Simulation summary

* ordered RuGa0.5Al0.5 (#123), neutral missing aluminum atom (v_Al), 32-atom cell: DFT (PBEsol) mean outward shift of the defect site's first shell of neighbours -0.050 Å, largest shift of a host atom 0.051 Å
* Nb2SC MAX phase, neutral missing niobium atom (v_Nb), 32-atom cell: DFT (PBEsol) mean outward shift of the defect site's first shell of neighbours -0.042 Å, largest shift of a host atom 0.088 Å
* Al1 As6 In5 (#1), neutral aluminum antisite on the arsenic site (Al_As) (site 1 of 6), 36-atom cell: DFT (r2SCAN) mean outward shift of the defect site's first shell of neighbours 0.030 Å, largest shift of a host atom 0.146 Å
* PtTe2 (platinum ditelluride) (#164), neutral tellurium antisite on the platinum site (Te_Pt), 27-atom cell: DFT (PBEsol) mean outward shift of the defect site's first shell of neighbours 0.247 Å, largest shift of a host atom 0.247 Å
* S3 Se1 Sn1 Ti1 (#46), neutral tin antisite on the selenium site (Sn_Se), 24-atom cell: DFT (PBE) mean outward shift of the defect site's first shell of neighbours 0.275 Å, largest shift of a host atom 0.497 Å
* Al6Sb5As (Pm), neutral Sb vacancy (site 2 of 5), 24-atom cell: DFT (PBEsol) mean outward shift of the defect site's first shell of neighbours -0.233 Å, largest shift of a host atom 0.523 Å
* Cu2 Ge2 La1 (#139), neutral missing lanthanum atom (v_La), 25-atom cell: DFT (PBEsol) mean outward shift of the defect site's first shell of neighbours -0.009 Å, largest shift of a host atom 0.030 Å
* ordered Ge0.6Si0.4 (#166), neutral missing germanium atom (v_Ge) (next to 4 Si), 30-atom cell: DFT (PBEsol) mean outward shift of the defect site's first shell of neighbours -0.371 Å, largest shift of a host atom 0.664 Å
* Al4 As1 P1 Sb2 (#160), neutral missing aluminum atom (v_Al) (next to 1 As and 3 Sb), 32-atom cell: DFT (PBE) mean outward shift of the defect site's first shell of neighbours -0.284 Å, largest shift of a host atom 0.339 Å
* Ta2Si (ditantalum silicide) (#140), neutral missing silicon atom (v_Si), 24-atom cell: DFT (LDA) mean outward shift of the defect site's first shell of neighbours -0.067 Å, largest shift of a host atom 0.075 Å
* Al2Ga2PAs3 (Pm), neutral Al-on-As antisite (site 1 of 3), 32-atom cell: DFT (PBEsol) mean outward shift of the defect site's first shell of neighbours 0.046 Å, largest shift of a host atom 0.122 Å
* Cd7 S5 Se2 (#160), neutral selenium antisite on the sulfur site (Se_S) (site 1 of 5), 42-atom cell: DFT (PBE) mean outward shift of the defect site's first shell of neighbours 0.085 Å, largest shift of a host atom 0.087 Å
* HfN (P63/mmc), neutral Hf vacancy, under -3% of biaxial strain in the (0001) plane, 36-atom cell: DFT (PBE) mean outward shift of the defect site's first shell of neighbours 0.073 Å, largest shift of a host atom 0.076 Å
* monoclinic tantalum ditelluride (#12), neutral missing tellurium atom (v_Te) (site 1 of 3), 27-atom cell: PBE+D3(BJ) mean outward shift of the defect site's first shell of neighbours -0.021 Å, largest shift of a host atom 0.151 Å
* La1 Ni2 Si1 (#166), neutral missing silicon atom (v_Si), 32-atom cell: DFT (r2SCAN) mean outward shift of the defect site's first shell of neighbours -0.035 Å, largest shift of a host atom 0.040 Å
* Al8 Cd1 Cu3 (#65), neutral missing aluminum atom (v_Al) (next to 6 Al, 1 Cd and 3 Cu), 24-atom cell: DFT (PBEsol) mean outward shift of the defect site's first shell of neighbours -0.235 Å, largest shift of a host atom 2.242 Å
* Cd5 Mg1 Se6 (#156), neutral missing selenium atom (v_Se) (site 3 of 6), 48-atom cell: DFT (r2SCAN) mean outward shift of the defect site's first shell of neighbours -0.283 Å, largest shift of a host atom 0.824 Å
* As4 Cu6 Hg3 S12 (#146), neutral mercury antisite on the arsenic site (Hg_As) (site 2 of 2), 25-atom cell: DFT (PBEsol) mean outward shift of the defect site's first shell of neighbours 0.305 Å, largest shift of a host atom 0.352 Å
* Ga7 Pd3 (#229), neutral missing gallium atom (v_Ga) (4-fold site), 40-atom cell: DFT (r2SCAN) mean outward shift of the defect site's first shell of neighbours 0.070 Å, largest shift of a host atom 0.295 Å
* calcite-type zinc carbonate, neutral missing zinc atom (v_Zn), 40-atom cell: DFT (PBEsol) mean outward shift of the defect site's first shell of neighbours 0.134 Å, largest shift of a host atom 0.178 Å
* ordered Mg0.75Zn0.25O (#221), neutral missing oxygen atom (v_O) (next to 4 Mg and 2 Zn), 32-atom cell: DFT (r2SCAN) mean outward shift of the defect site's first shell of neighbours -0.040 Å, largest shift of a host atom 0.268 Å
* ordered Ge0.2Si0.8 (#8), neutral missing silicon atom (v_Si) (site 7 of 8), 30-atom cell: DFT (PBE) mean outward shift of the defect site's first shell of neighbours -0.200 Å, largest shift of a host atom 0.337 Å
* Cd1 Hg1 S1 Se1 (#160), neutral missing selenium atom (v_Se), 28-atom cell: DFT (PBEsol) mean outward shift of the defect site's first shell of neighbours -0.379 Å, largest shift of a host atom 0.731 Å
* bct tin (#139), neutral tin vacancy (v_Sn), 32-atom cell: DFT (PBEsol) mean outward shift of the defect site's first shell of neighbours -0.025 Å, largest shift of a host atom 0.266 Å